{"compound": "monoclinic LiCaBrCl₂", "space_group": "P2₁/m", "method": "r2SCAN+rVV10", "distance between the nearest lithium and chlorine atoms [Å]": 2.36, "distance between the nearest lithium and bromine atoms [Å]": 2.51, "distance between the nearest calcium and chlorine atoms [Å]": 2.74}
{"compound": "monoclinic Ni₈AlGe₂", "space_group": "C2/m", "method": "DFT-r2SCAN", "σ_abs/V for a small spherical nanoparticle in water at λ = 400–700 nm [μm²/μm³]": 22, "σ_abs/V for a small spherical nanoparticle in water at λ = 700–1350 nm [μm²/μm³]": 5.0}
{"compound": "GeOSe", "space_group": "C2", "method": "r2SCAN+rVV10", "slope of Eg versus pressure [meV/GPa]": -156, "calculated volumetric deformation potential of the energy gap [eV]": 2.49, "calculated dE_g^dir/d ln V [eV]": 1.87, "inverse volume compressibility [GPa]": 16.0}
{"compound": "monoclinic Sc₈Zr₂In", "space_group": "C2/m", "method": "DFT-r2SCAN", "absolute value of eQV_zz/h at the indium nucleus [MHz]": 52.4, "highest In NQR frequency [MHz]": 8.07}
{"compound": "trigonal ScCrTeO₆", "space_group": "P3̄1c", "method": "r2SCAN + spin-orbit coupling", "MAE density [MJ/m³]": 0.095, "magnetic anisotropy energy (MAE) [meV per magnetic atom]": 0.060}
{"compound": "monoclinic Sn₂P₂Se₆", "space_group": "Pc", "method": "r2SCAN+rVV10", "C46 [GPa]": -1.2}
{"compound": "PtSO4", "space_group": "C2/c", "method": "DFT-r2SCAN", "energy separation between the two highest valence bands [eV]": 0.19}
{"compound": "tetragonal BaAu₄Al₈Si", "space_group": "P4mm", "method": "DFT-r2SCAN", "intraband plasma frequency [eV]": 4.33, "RMS Fermi velocity [×10⁵ m/s]": 7.32, "ρ·λ [×10⁻¹⁶ Ω m²]": 20.3, "plasma frequency along the direction where it is lowest [eV]": 1.94, "Drude plasma energy (maximum over directions) [eV]": 5.12, "resistivity scaling figure of merit ρλ for the best axis [×10⁻¹⁶ Ω m²]": 14.7}
{"compound": "rhombohedral Cu₂CoSn₃S₈", "space_group": "R3̄m", "method": "DFT-r2SCAN", "avg. Bader charge (Cu) [e]": 0.59, "avg. Bader charge (Co) [e]": 0.82, "avg. Bader charge (Sn) [e]": 1.64, "avg. Bader charge (S) [e]": -0.87}
{"compound": "orthorhombic KPdHfF₇", "space_group": "Pnna", "method": "DFT-r2SCAN", "electron m* (∥ c) [mₑ]": 22}
{"compound": "orthorhombic Co₂AlB₂", "space_group": "Cmmm", "method": "DFT-r2SCAN", "calculated band-gap energy [eV]": 0.00}
{"compound": "monoclinic Na₃U₂VSe₆", "space_group": "C2/m", "method": "r2SCAN shifted to the HSE06 gap", "calculated absorption onset relative to the band gap [eV]": 0.24, "direct optical absorption onset E_onset at 10 μm⁻¹ [eV]": 0.98, "absorption coefficient at 589 nm from direct transitions [per μm]": 6.8, "ideal solar cell efficiency for a 0.5 μm thick absorber with direct absorption only [%]": 20.0}
{"compound": "trigonal PbMgCoF₆", "space_group": "P3̄1c", "method": "r2SCAN+U shifted to the HSE06 gap", "n∞": 1.57, "electronic contribution to the dielectric constant": 2.47, "index of refraction n for 589 nm light": 1.59, "zero-frequency electronic birefringence Δn(0)": 0.001, "birefringence at a wavelength of 589 nm": 0.001, "Abbe no.": 49}
{"compound": "tetragonal Ag₂BeSnTe₄", "space_group": "I4̄2m", "method": "r2SCAN+rVV10", "solar absorptance αs (opaque) [%]": 71, "luminous transmittance T_lum for a 10 nm thin film [%]": 58, "hyperbolic bandwidth [eV]": 0.00, "avg. Im ε_inter for λ from 800 to 2500 nm": 3.9}
{"compound": "triclinic CuTc₂O₈", "space_group": "P1̄", "method": "r2SCAN+rVV10", "C11 [GPa]": 110, "C12 [GPa]": 22.4, "C13 [GPa]": 9.3, "C22 [GPa]": 42.8, "C23 [GPa]": 16.3, "C33 [GPa]": 23.8}
{"compound": "monoclinic Ac(OH)₂Br", "space_group": "P2₁/m", "method": "DFT-r2SCAN", "effective mass of electrons [mₑ]": 0.34}